Calculated properties

With PBEsol's harmonic phonons, we obtain for Sr2SBr2 (P-3m1) a shift of the gap at 300 K at a fixed lattice of -313 meV and a signed zero-point shift of the gap at a fixed lattice of -168 meV.